Within r²SCAN+U, MnTi2SbO8 [Cmmm] is found to have a mean electron mass of 2.70 electron masses. Rb2PbNiCl6 [No. 225] was studied in r²SCAN+U+rVV10, where its mean electron mass equals 4.20 electron masses. CsIn3Cl8 [P-3m1] was studied in r²SCAN+rVV10, where its mean electron mass equals 0.53 electron masses. C16H8Ag2F6N2O4 [No. 15] was studied in r²SCAN+rVV10, where its mean electron mass equals 3.50 electron masses.